BaYCuCoO5 (#99); r2SCAN+U; average QTAIM charge of Ba: 1.58 e; average QTAIM charge of Y: 2.25 e; average QTAIM charge of Cu: 1.10 e; average QTAIM charge of Co: 1.58 e; average QTAIM charge of O: -1.30 e
Pd2Cu8Zn (#2); DFT (r2SCAN); PDOS(EF) of palladium 4d orbitals per eV per atom of Pd: 0.26; PDOS(EF) of copper 3d orbitals per eV per atom of Cu: 0.10; PDOS(EF) of zinc 3d orbitals per eV per atom of Zn: 0.008
Cr5Te4Se4 (#12); DFT (r2SCAN); atomic volume: 23 Å^3/atom
ordered Cr2Ge0.5Si0.5C (#187); DFT (r2SCAN); average QTAIM charge of Cr: 1.05 e; average QTAIM charge of Ge: -0.60 e; average QTAIM charge of Si: -0.50 e; average QTAIM charge of C: -1.55 e